Crystal & Symmetry & System & Method & net spin moment [μB/atom] \\
\hline
Co₂MgCaSi₂ & P3̄m1 & under 6 GPa pressure & r²SCAN & 0.17 \\